Computed values

## Pt3ScGe (P4mm)
optB88-vdW results
formation enthalpy: -0.82 eV/atom

## Pb3VHfS10 (P3m1)
HLE17 results
computed bandgap energy: 0.00 eV

## MgY2Ag (I-4m2)
DFT-HSE06 results
density of states within about 0.4 eV of the Fermi energy: 0.757 states/eV per atom

## HfAg3KTe4 (P-43m)
AM05 results
electron effective mass: 0.34 m₀

## Ni4Zr3Sb2As2 (I-42m)
MACE-MPA-0 (machine-learned potential) results
formation enthalpy: -0.62 eV/atom

## Ni5Co2Sn (I4/mmm)
DFT-PBEsol results
bulk modulus B: 204 GPa

## Al7Ni2Nb2Ta (Cm), under an applied pressure of 4 GPa
DFT-PBEsol results
atomic volume: 14.5 Å³/atom

## Ni3AgSb2Bi (Cm)
DFT-PBEsol results
atomic volume: 17.7 Å³/atom